Calculations on trigonal Br<sub>6</sub>Cs<sub>2</sub>MnPb [P-3m1, trigonal] with r2SCAN+U+rVV10 yield a volume of 36.0 Å³/atom.
Calculations on hurlbutite (Be<sub>2</sub>CaO<sub>8</sub>P<sub>2</sub>) with DFT-r2SCAN yield a mean Bader charge (Ca) of 1.70 e, a mean Bader charge (Be) of 1.77 e, a mean Bader charge (P) of 3.90 e and a mean Bader charge (O) of -1.63 e.